ThSi2 (P6/mmm) was studied in SevenNet-0 (machine-learned potential), where its formation energy equals -0.6 eV per atom. Experiment gives ThSi2 (P6/mmm) a formation enthalpy of -174.1 kJ/mol (hexagonal, 298 K).
Within LDA, InAl4AsSb4 (R3m) (remark: doubtful: it includes the strain energy of another functional's geometry) is found to have a formation energy of -0.2 eV per atom.
Within HSE06, AuAl (P4/nmm) (remark: doubtful: it includes the strain energy of another functional's geometry) is found to have a formation energy of -0.4 eV per atom. As measured, AuAl (β) has a formation enthalpy of -77.4 kJ/mol.
Mg4CuGa (C2/c) was studied in PBEsol, where its formation energy equals -0.1 eV per atom.
Within r2SCAN, La2PtAl (R3m) is found to have a formation energy of -0.8 eV per atom.
Within MACE-MPA-0 (machine-learned potential), Ge2OSc4 (I4/mmm) is found to have a formation energy of -1.4 eV per atom.
Ag3BiTe4 (Pmn2_1) was studied in MS-B86bl (remark: doubtful: it includes the strain energy of another functional's geometry), where its formation energy equals 0.0 eV per atom.
Within LDA, Cu5Ge (C2/m) (remark: doubtful: it includes the strain energy of another functional's geometry) is found to have a formation energy of 0.0 eV per atom.
Within PET-OMat-S (machine-learned potential), Au5Sn4 (I4/m) is found to have a formation energy of -0.1 eV per atom.
Within AM05, F6PbSr2 (Immm) (remark: doubtful: it includes the strain energy of another functional's geometry) is found to have a formation energy of -3.3 eV per atom.
Within optPBE-vdW, Pd8Cd3Ga (P1) (remark: doubtful: it includes the strain energy of another functional's geometry) is found to have a formation energy of -0.4 eV per atom.
CdSe3Te2Zn4 (Imm2) was studied in PET-OMat-S (machine-learned potential), where its formation energy equals -0.6 eV per atom.
Pt4Ta (I4/m) was studied in PBEsol, where its formation energy equals -0.6 eV per atom.
Within LDA, S2Se2SnZr (C2/m) (remark: doubtful: it includes the strain energy of another functional's geometry) is found to have a formation energy of -0.9 eV per atom.
Within SevenNet-l3i5+D3(BJ) (machine-learned potential), In2S5 (C2/m) is found to have a formation energy of -0.3 eV per atom.
BiInRh (F-43m) was studied in LDA (remark: doubtful: it includes the strain energy of another functional's geometry), where its formation energy equals -0.2 eV per atom.